Computed values

Formula	Symmetry	Method	Result
ZnRh5Ca2Si2	No. 127	r²SCAN	avg. Im ε_inter for λ from 800 to 2500 nm 32
Ni2MgY6	No. 71	r²SCAN	formation energy from the elements -0.19 eV atom⁻¹
Zn3Rh2Ca2	No. 12	r²SCAN	nearest-neighbour Rh–Zn distance 2.53 Å; nearest-neighbour Ca–Rh distance 2.90 Å
Pb2RuF8	C2/m	r²SCAN	nearest-neighbour Ru–F distance 1.86 Å; nearest-neighbour Pb–F distance 2.35 Å
YNa3I6	No. 5	r2SCAN+rVV10	calculated bandgap energy 3.63 eV
NpPdNiO6	No. 163	HSE06	magnitude of the largest Ni magnetic moment within atomic spheres 1.72 Bohr magnetons; magnitude of the largest Np magnetic moment within atomic spheres 1.09 Bohr magnetons
Sn2Ba5P6	No. 55	r2SCAN+rVV10	splitting of the top two valence bands 0.00 eV
TiInZnF6	No. 15	r2SCAN+U	hole eff. mass (a direction) 14 m_e
W2VAlO8	No. 13	r2SCAN+U	magnetization M 0.00 μB/atom
HfZrTiPd4P4	Pm	r²SCAN	N(EF) 0.12 per eV per atom
MgMn2(PO4)2	P-1	r2SCAN+U	me* (DOS) 0.51 m_e; NC (300 K) 9.1e+18 per cm³; energy difference from the first conduction band to the next with the same spin 0.98 eV; effective mass of holes 16 m_e; density of states effective mass of holes 14 m_e; effective valence band density of states (300 K) 1.3e+21 per cm³
GaIrSr	No. 187	r²SCAN	magnitude of CQ(Ga) 52.1 MHz; highest ν_NQR(Ga) 26.0 MHz
Sn2Fe8B3	No. 59	r²SCAN	principal EFG component Vzz at the Sn site 11.9 ×10²¹ V/m²; asymmetry parameter η of the Sn EFG tensor 0.85
W4Hf9As	No. 194	r²SCAN	calculated band gap including spin-orbit coupling 0.00 eV
Al2Pd2Ca	No. 129	r²SCAN	N(EF) 0.48 per eV per atom
Ag5As	No. 38	r²SCAN	avg. Im ε_inter for λ from 800 to 2500 nm 42